MoC in P-6m2, interstitial Au; RPBE on r2SCAN geometries (remark: not checked against measurements; it pushes an atom of C off its site); solution energy (against bulk Au): 11.07 eV